## BaHfAg4 in Cmmm
r2SCAN results
remark: the magnetic order is undecided
largest local moment: 0.31 Bohr magnetons
μ0M: 0.05 T
magnitude of the spin polarization at the Fermi level: 7 %
energy gain of the FM state over the most stable alternative spin configuration: 0.0 meV per magnetic atom

## triclinic CoO7SeW in #2
r²SCAN+U+rVV10 results
largest local moment: 2.59 Bohr magnetons
μ0M: 0.00 T
energy gain of the FM state over the most stable alternative spin configuration: -1 meV per magnetic atom

## triclinic Cu2O6RhTi in #2
r2SCAN results
remark: the magnetic order is undecided
largest local moment: 0.52 Bohr magnetons
μ0M: 0.11 T
magnitude of the spin polarization at the Fermi level: 100 %
energy gain of the FM state over the most stable alternative spin configuration: 1 meV per magnetic atom

## CrSn2O6 in P-31m
r²SCAN+U+rVV10 results
largest local moment: 2.12 Bohr magnetons
μ0M: 0.24 T
magnitude of the spin polarization at the Fermi level: 100 %
energy gain of the FM state over the most stable alternative spin configuration: 36 meV per magnetic atom

## ScMoN2 in C2/m
r2SCAN results
largest local moment: 0.79 Bohr magnetons
μ0M: 0.00 T
energy gain of the FM state over the most stable alternative spin configuration: -51 meV per magnetic atom

## tetragonal GaIn2MnTi4 in #123
r2SCAN results
largest local moment: 3.43 Bohr magnetons
μ0M: 0.00 T
magnitude of the spin polarization at the Fermi level: 0.00 %
energy gain of the FM state over the most stable alternative spin configuration: -52.5 meV per magnetic atom

## orthorhombic Ir2MnO5 in #31
r²SCAN+U results
largest local moment: 4.26 Bohr magnetons
μ0M: 0.00 T
magnitude of the spin polarization at the Fermi level: 0.00 %
energy gain of the FM state over the most stable alternative spin configuration: -58 meV per magnetic atom

## V2WO7 in P63/mmc
r²SCAN+U+rVV10 results
remark: the magnetic order is undecided
largest local moment: 0.85 Bohr magnetons
μ0M: 0.00 T
magnitude of the spin polarization at the Fermi level: 0.00 %
energy gain of the FM state over the most stable alternative spin configuration: -3 meV per magnetic atom

## monoclinic Cu3O4Zn in #6
r2SCAN results
largest local moment: 0.59 Bohr magnetons
μ0M: 0.00 T
energy gain of the FM state over the most stable alternative spin configuration: -102 meV per magnetic atom

## trigonal CoIrTi4 in #156
r2SCAN results
remark: the magnetic order is undecided
largest local moment: 1.38 Bohr magnetons
μ0M: 0.25 T
magnitude of the spin polarization at the Fermi level: 59 %
energy gain of the FM state over the most stable alternative spin configuration: -1 meV per magnetic atom

## BaNiC in R-3m
r2SCAN results
largest local moment: 0.83 Bohr magnetons
magnitude of the spin polarization at the Fermi level: 4 %

## rhombohedral Fe2Pd3Pt3 in #166
r2SCAN results
largest local moment: 3.56 Bohr magnetons
μ0M: 0.93 T
magnitude of the spin polarization at the Fermi level: 32 %
energy gain of the FM state over the most stable alternative spin configuration: 24 meV per magnetic atom